{"formula": "Si", "sg": "Fd-3m, No. 227", "case": "interstitial K at the Frank partial of vacancy type, Burgers vector 1/3⟨111⟩, line along ⟨110⟩, fault plane (111), core structure: 5/7 ring, with every atom fourfold, one defect per 15.4 Å of line", "xc": "r2SCAN meta-GGA", "remark": "this method missed its lab check", "dislocation binding energy of the defect with charge +1, positive if attractive [eV]": 4.31}
{"formula": "SiC", "sg": "P63mc, No. 186", "case": "P on Si's site at the C core of the basal 90° Shockley partial, 4H polytype, Burgers vector 1/3⟨1-100⟩, line along ⟨11-20⟩, glide plane (0001), core structure: glide set, with the single-period reconstruction, one defect per 12.3 Å of line", "xc": "r2SCAN meta-GGA", "remark": "this method missed its lab check in Si; the clean core has a lower form, which was corrected for", "defect–dislocation binding energy at E_F = E_V + 0.51 eV, positive for attraction [eV]": 0.30, "defect–dislocation binding energy at E_F = E_V + 2.07 eV, positive for attraction [eV]": 0.70}